{"compound": "La-Tl compound La5Tl2", "space_group": "C2/c, no. 15", "method": "DFT (r2SCAN)", "shear elastic modulus [GPa]": 12, "Young modulus [GPa]": 32}
{"compound": "aluminum tin carbide Al28SnC20", "space_group": "R-3, no. 148", "method": "DFT (r2SCAN)", "net magnetic moment μ [μB per atom]": 0.00}
{"compound": "CsNbO6Te", "space_group": "Imma, no. 74", "method": "DFT (PBEsol)", "ρ_calc [g/cm3]": 5.40, "decomposition energy ΔEd (compound minus competing phases) [meV/atom]": -56}
{"compound": "Ca2BiSbO6", "space_group": "P21/c", "method": "DFT (r2SCAN)", "enthalpy of formation [eV atom⁻¹]": -2.25}